Simulation summary

ωB97M-V//r2SCAN+rVV10 with a CCSD(T) cluster correction predicts that the etch step (*Si)3SiH + F2(g) → (*Si)3SiF + HF(g) (F2 replacing H) on Si(111) with one H bonded to every outermost Si atom (1.15 nm² cell) (remark: r2SCAN+rVV10 missed its lab check on barriers; a lower path may exist; no saddle was found) has an overall activation energy with desorption included, taken as the largest climb from any state to a later one of 0.11 eV. HSE06-D3(BJ)//r2SCAN+rVV10 gives the reaction N-H* + Sn(NMe2)4 → N-Sn(NMe2)3* + HNMe2 (first ligand exchange) on β-Si3N4(0001) terminated with 6.0 NH2 and 6.0 NH groups per nm² (1.50 nm² cell) (remark: r2SCAN+rVV10 missed its lab check on barriers; a higher saddle may lie on the way; includes a rearrangement after desorption) an overall reaction barrier, maximum energy rise from any state to a subsequent state, including product desorption of 1.09 eV.